{"compound": "AuCu3(11-20) surface", "space_group": "R-3m", "system": "4.0 Å thick", "method": "PBEsol", "remark": "doubtful: the k-mesh, or the interpolation on it, may be too coarse", "E_vac − E_F [eV]": 4.73}
{"compound": "Zr3N2(0001) surface", "space_group": "R-3c", "system": "7.8 Å thick", "method": "PBEsol", "E_vac − E_F [eV]": 4.43}
{"compound": "fcc Ni(111) surface", "system": "4.0 Å thick", "method": "PBE", "E_vac − E_F [eV]": 5.07, "measured": "work function = 5.22 eV (fcc, single crystal, (111) face, thermionic emission)"}
{"compound": "LiCuIn4(100) surface", "space_group": "I422", "system": "10.1 Å thick", "method": "PBE", "E_vac − E_F [eV]": 3.72}
{"compound": "CaC2-type LuC2", "space_group": "I4/mmm", "system": "(100) surface, 8.8 Å film", "method": "LDA", "E_vac − E_F [eV]": 3.77}
{"compound": "RuAl2(110) surface", "space_group": "I4/mmm", "system": "13.3 Å thick", "method": "WC", "E_vac − E_F [eV]": 4.49}
{"compound": "PtFe3", "system": "(111)-oriented slab, around 8 angstroms thick, outermost platinum swapped out for nickel", "method": "PBEsol", "E_vac − E_F [eV]": 4.82}
{"compound": "LiAg", "space_group": "I41/amd", "system": "(001) surface, 4.5 Å film", "method": "PBE+D4", "E_vac − E_F [eV]": 3.37}
{"compound": "CdI2-type FeBr2", "system": "2D slab, number of layers: 1", "method": "LDA", "E_vac − E_F [eV]": 5.45}
{"compound": "L10 NiFe(101) surface", "space_group": "P4/mmm", "system": "10.1 Å thick", "method": "PBEsol", "E_vac − E_F [eV]": 5.04}
{"compound": "SnNb2S6", "space_group": "C2/m", "system": "sheet, 1 layer", "method": "PBE+D3(BJ)", "E_vac − E_F [eV]": 5.51}
{"compound": "Mn2SbPSe6", "space_group": "R3", "system": "2D slab, number of layers: 1", "method": "r2SCAN", "E_vac − E_F [eV]": 5.38}
{"compound": "Ta2NbCN2(010) surface", "space_group": "Amm2", "system": "4.6 Å thick", "method": "BLYP", "E_vac − E_F [eV]": 3.73}
{"compound": "NaBi3", "space_group": "P63/mmc", "system": "(0001) surface, 5.6 Å film", "method": "AM05", "E_vac − E_F [eV]": 3.40}
{"compound": "AlB2-type YSi2(11-20) surface", "system": "8.1 Å thick", "method": "PBEsol", "E_vac − E_F [eV]": 3.98, "measured": "YSi2 (phase not stated): work function = 3.26 eV"}
{"compound": "VMoN2(11-20) surface", "space_group": "P-6m2", "system": "6.9 Å thick", "method": "PBE", "E_vac − E_F [eV]": 3.83}